Simulation summary

r²SCAN+U gives NaCoRuCl6 (C2) an average spin moment per Co atom including induced moments of 3 μ_B and an average spin moment per Ru atom including induced moments of 1 μ_B.
r²SCAN+U gives EuAuSb (P6₃/mmc) an average spin moment per Eu atom including induced moments of 6.98 μ_B.
r2SCAN gives MoCoGe (Pnma) an average spin moment per Co atom including induced moments of 1.01 μ_B.
r2SCAN predicts that Sr₂MnAs₂ (Cmc2₁) has an average spin moment per Mn atom including induced moments of 4.83 μ_B.
r2SCAN predicts that FeV₂S₄ (C2/m) has an average spin moment per Fe atom including induced moments of 3.7 μ_B and an average spin moment per V atom including induced moments of 1.85 μ_B.
r2SCAN predicts that Ba₂Fe₂Ge₂N (C2/m) has an average spin moment per Fe atom including induced moments of 2.69 μ_B.
r2SCAN predicts that Ag₃Cd₂RuO₆ (C2/m) has an average spin moment per Ru atom including induced moments of 2.89 μ_B.
r²SCAN+U gives NiCO₃ (Pna2₁) an average spin moment per Ni atom including induced moments of 2 μ_B.